Calculated properties

H-Si(110) surface with each top Si atom singly terminated, etch step (*Si)SiCl3 → *SiCl + SiCl2(g) (SiCl2 leaving; once the site has reacted with 2 HCl), 1.25 nm² supercell
functional: r2SCAN+rVV10
remark: other bonds change too
zero-point contribution to the activation barrier: 0.00 eV

α-Al2O3 [R-3c], C on Al's site next to La on Al's site, in its lowest form at each charge
functional: DD-r2SCAN
remark: not checked against measurements
(2+/+) CTL above the VBM: 2.12 eV
d(ET − EV)/dp, +2/+1 level: 4 meV/GPa
rate of change with pressure of EC − ET for the (+2/+1) level: 46 meV/GPa

amorphous In-Ga-Zn oxide (In:Ga:Zn = 2:1:1), O atom (bonded to 1 Ga and 2 Zn; to 2 Ga and 2 Zn without the defect; 2.58 Å from the defect) at an O vacancy (charge +2; the missing O was bonded to 1 In, 2 Ga and 1 Zn; nearest metals In at 1.9 Å, Ga at 2.2 Å, Zn at 2.2 Å, Ga at 2.3 Å and Zn at 2.9 Å)
functional: r2SCAN
remark: such values missed their lab check; a learned potential made the glass
NQCC C_Q for ¹⁷O: 2.78 MHz
electric-field-gradient (EFG) asymmetry η: 0.43

near-interface oxygen vacancy in a-La2O3/a-HfO2, 1.3 Å from interface 1 in a-HfO2, coordinated by 3 Hf and 1 La, EF at the a-La2O3 VBM, chemical potential referenced to O2 molecules
functional: r2SCAN
remark: one site in one model; a nearby site is lower; a lower state of another sort isn't counted; includes a wider rearrangement of the stack; not checked against measurements
E^f (q = +1): 3.98 eV

luzonite Ga0.75Al0.25As [P-43m], Cr-for-Al substitution (CrAl), alloy with an ordered atomic arrangement
functional: r2SCAN
net atomic charge of Cr from Bader analysis, defect charge state +1: 1.03 e
net atomic charge of Cr from Bader analysis, defect charge state 0: 1.03 e
net atomic charge of Cr from Bader analysis, defect charge state -1: 0.94 e
net atomic charge of Cr from Bader analysis, defect charge state -2: 0.76 e

C-type yttrium sesquioxide, vacancy–Zr defect pair (VY–ZrY), charge -2, on the Y site with 6 O at 2.28 Å and the Y site with 6 O at 2.25 to 2.33 Å, atom: Zr with 6 O at 1.99 to 2.29 Å, part of the defect
functional: HSE06 ΔSCF on r2SCAN geometries
remark: such values missed their lab check, which had only other elements
Zr 3d BE shift referenced to the zirconium-on-yttrium defect with charge +1: -1.11 eV

the reaction Al(CH3)2ClF* + RuF4* → Ru(CH3)F4* + Al(CH3)ClF* on Al/Ru-terminated RuAl(110)
functional: RPBE//rev-vdW-DF2
remark: this method puts whole depositions too far uphill; an adsorbate has partly split
ΔE of reaction with adsorbates at infinite separation: -0.40 eV

adsorbed Ir(acac)(CO)2 → adsorbed Ir(acac)(CO) + adsorbed CO on Ir(211) pre-covered by NH at 7.7 nm⁻², 1.82 nm² cell, acac: acetylacetonate
functional: harmonic transition-state theory on rev-vdW-DF2
remark: this method missed its lab check on clean surfaces' barriers; the barrier may be far too high, as the path may not begin at the reactant's lowest pose; the surface itself rearranges; the layer rearranges into a higher form than its reference, and a lower one may exist; may be too fast, as any rise to the separated fragments isn't counted
log10(sr) at 300 °C, with sr the reactive sticking coefficient without blocking by the layer: 0.0

the reaction SiHCl3* → SiHCl2* + Cl* on Si-terminated tetragonal MoSi2(112) precovered with 8.1 CO per nm², 1.24 nm² cell
functional: rev-vdW-DF2
remark: this method missed its lab check on clean surfaces' barriers; the layer has a lower arrangement that the search missed; the barrier may be too high, as the path starts above the reactants' lowest state; the surface itself rearranges; counts from the reactant's rearranged layer; the top may be too high, as its layer is in a higher form than the reactant's; may include a further rebuilding of the surface; a lower path, on which other bonds change too, may exist; it binds differently on the clean surface
change in transition-state energy from the clean surface, with both energies relative to the gas: 1.04 eV

zinc-blende ZnS, Mn_i migration, path: the lowest for long-range travel, charge +2
functional: PBEsol
remark: not checked against measurements
lowest principal value of the migration dipole tensor, P_saddle − ⟨P_ground⟩ with the ground state averaged over its orientations (positive when it dilates the lattice): -0.9 eV
intermediate principal component of the activation elastic dipole, saddle point minus orientation-averaged ground state (positive if it expands the crystal): 2.1 eV
ΔP_max, largest principal elastic dipole of the transition state after subtracting the orientation-averaged ground-state dipole (positive for dilatation of the crystal): 2.1 eV

inward diffusion of C at the ferromagnetic Co(0001) surface, 2.1 C atoms/nm², from its most stable site up to 2.15 Å deep to that 2.15 to 4.3 Å deep
functional: rev-vdW-DF2 + harmonic transition-state theory
remark: this method missed its lab check; a lower route may have been missed
decadic logarithm of the 200 °C rate coefficient in s⁻¹: -6.2
decadic logarithm of the 300 °C rate coefficient in s⁻¹: -2.8
decadic logarithm of the 400 °C rate coefficient in s⁻¹: -0.5

zinc-blende boron nitride, B vacancy (VB), net spin moment: 3 μB for charge 0, 2 μB for charge -1
functional: HSE06 + one-dimensional multiphonon theory
remark: the carrier changes its orbital on the way; other routes probably dominate; such values missed their lab check badly, and real capture can be far faster
direct non-radiative multiphonon capture cross-section for holes at 300 K, defect initially in charge state -1: 2.6e-20 cm²
direct non-radiative multiphonon capture cross-section for holes at 150 K, defect initially in charge state -1: 4.8e-20 cm²
direct non-radiative multiphonon capture cross-section for holes at 450 K, defect initially in charge state -1: 2.2e-20 cm²
hole trapping coefficient at 300 K via direct multiphonon emission, trap charge state -1 prior to capture: 3e-13 cm³/s
activation energy of the hole capture cross section near 300 K for charge state -1: -0.02 eV

α-cristobalite SiO2(101) with 4.9 single silanols per nm², reaction O-Si(SiCl3)Cl2* + H2 → O-SiH(SiCl3)Cl* + HCl (co-reactant's ligand exchange; following O-H* + Si2Cl6 → O-Si(SiCl3)Cl2* + HCl; the grafted Si is bonded to one O of the surface; SiCl3 = trichlorosilyl), 1.63 nm² cell
functional: HSE06-D3(BJ)//r2SCAN+rVV10
remark: r2SCAN+rVV10 missed its lab check on barriers
forward barrier from the adsorbed state: 1.99 eV
ΔETS (vs. separated reactants): 1.90 eV
activation barrier for the reverse reaction, starting from the adsorbed products: 1.24 eV
overall barrier for reaction and desorption, taken as the largest uphill energy difference from any earlier to any later state: 1.99 eV

polar orthorhombic hafnium(IV) oxide [Pca21], W-for-Hf substitution (WHf), charge -3, spin 1/2, about C1 symmetry, nucleus: Hf with 7 O at 2.05 to 2.25 Å, 3.62 Å from the atom with the most spin
functional: HSE06
remark: the electron may be partly the host's own
Voronoi spin population of the atom: 0.006 electrons
atomic d spin population ρd (PAW sphere): 0.006 electrons

zirconium boride [P6/mmm], Ga-for-B substitution (GaB)
functional: PBEsol on r2SCAN geometries
remark: not checked against measurements; may not be converged with the cell's size
dissolution energy of Ga with elemental bulk Ga and B as reference states: 2.85 eV

AlP [F-43m], Si on P's site at the P core of the 30° Shockley partial, Burgers vector 1/6⟨112⟩, line along ⟨110⟩, glide plane (111), core structure: glide set, with its core atoms paired along the line, one defect per 15.5 Å of line
functional: r2SCAN
remark: this method missed its lab check in Si; the clean dislocation would itself be charged; includes the potential of a charged line, which depends on the cell
defect–dislocation interaction energy at defect charge q = -1, with attraction counted as positive: 1.15 eV

wurtzite gallium mononitride, Mg–Li defect pair (MgGa–LiGa), charge -1, C1 but nearly Cs symmetry, local vibrational mode: the 4th highest of 5, in a phonon gap
functional: r2SCAN
mode kinetic energy fraction on the defect Li: 0.37
modal KE fraction (N neighbour, 1.95 Å from defect Li): 0.15
modal KE fraction (N neighbour, 2.05 Å from defect Li): 0.12
fraction of the mode's kinetic energy on a nearby Ga atom (larger contribution of 2 such atoms): 0.07
fraction of the mode's kinetic energy on a nearby Ga atom (smaller contribution of 2 such atoms): 0.07
modal KE fraction (N neighbour, 2.01 Å from defect Li): 0.02

IrAl [Pm-3m], Cu migration by the vacancy mechanism, on Ir's site, paired with a vacancy of Ir
functional: r2SCAN
remark: not checked against measurements; the ideal crystal is unstable in this method; an upper bound; activation energies built on it missed their lab check
migration barrier in all three dimensions: 4.67 eV
maximum saddle-point energy of the dopant-moving jumps, with the lowest dopant–vacancy pair as zero: 1.77 eV

wurtzite-structure ZnO with 8.33% of its cation sites occupied by Cd, (0001) film with εxx = εyy = -2% in the film plane, one Zn44Cd4O48 SQS supercell, all dipoles reversed together via the layered hexagonal structure
functional: LDA
remark: not checked against measurements
energy barrier to polarisation reversal, ΔEb: 348.6 meV per formula unit
energy of the switched state relative to the initial state, with the dopant sites unchanged: 0.0 meV per formula unit
Ps = ΔP/2 along the c axis: 95.4 μC/cm²

the reaction CH3OH* → CH3O* + H* on Ru(10-15) precovered with 5.9 C2H5 per nm², 1.35 nm² cell
functional: optB88-vdW//rev-vdW-DF2
remark: the same calculation in rev-vdW-DF2 missed its lab check on clean surfaces' barriers; the layer rearranges into a higher form than its reference, and a lower one may exist; the layer rearranges into a lower form than its reference; the layer has a lower arrangement that the search missed; the search may have missed a lower arrangement of the layer
Ea,rev (from separately adsorbed products): 1.01 eV

isolated slab of 6 cation layers cleaved from bulk Fm-3m fluorite CeO2 parallel to (100), 2 F in place of one O, substitution density 1 per 29 Å² on each surface
functional: one-shot HSE06 on r2SCAN+rVV10 orbitals and geometries
remark: this method missed its lab check; the k-mesh can miss a band edge
IP (bulk VBM, average of both sides): 8.54 eV

gas-phase reaction WH3(O)F + H2 → WH4(O) + HF
functional: collision-limit rate theory on r2SCAN-D4//ωB97X-D3(BJ)
remark: the same calculation in ωB97M-V missed its lab check on rates; no saddle was found, and the real rate may be far lower
log10 of an upper bound on the high-pressure-limit rate coefficient in cm³ molecule⁻¹ s⁻¹ at 100 °C: -35.9
log10 of an upper bound on the high-pressure-limit rate coefficient in cm³ molecule⁻¹ s⁻¹ at 200 °C: -30.0
log10 of an upper bound on the high-pressure-limit rate coefficient in cm³ molecule⁻¹ s⁻¹ at 300 °C: -26.1
log10 of an upper bound on the high-pressure-limit rate coefficient in cm³ molecule⁻¹ s⁻¹ at 400 °C: -23.4

HCO on Si-terminated Mo3Si(110) with 11.1 C atoms per nm² preadsorbed, 1.35 nm² surface supercell
functional: rev-vdW-DF2
remark: the surface itself rearranges; the layer rearranges into a lower form than its reference; the layer has a lower arrangement that the search missed; may include a further rebuilding of the surface
net atoms-in-molecules (AIM) charge of the adsorbate: -1.57 e
adsorbate-induced work function change: -0.02 eV
highest harmonic vibrational frequency of the adsorbate: 3008 cm-1

Sn_Ni defect at the Σ9 (221)[1-10] symmetric tilt GB in CsCl-type NiAl, areal solute density 1.35 atoms/nm²
functional: LAK + Landauer transport
remark: the same calculation in r2SCAN missed its lab check on pure metals' clean boundaries; a lower structure may exist; may not be converged
solute-induced increase in specific grain boundary resistance: -0.010 fΩ m²
specific resistance: 1.17 fΩ m²
1 − T̄ (T̄ = mean electron transmission probability): 55.3 %
ballistic Landauer conductance per unit area: 0.4736 ×10¹⁵ S/m²